DFT results

neutral Ru atom interacting with a neutral Te atom in vacuum, in the lowest electronic state located by scalar-relativistic r²SCAN -> highest occupied orbital eigenvalue εH at 0.35 Å -4.27 eV, highest occupied orbital eigenvalue εH at 0.4 Å -4.68 eV, highest occupied orbital eigenvalue εH at 0.45 Å -3.97 eV, highest occupied orbital eigenvalue εH at 0.5 Å -3.87 eV, highest occupied orbital eigenvalue εH at 0.6 Å -3.43 eV, highest occupied orbital eigenvalue εH at 0.7 Å -2.88 eV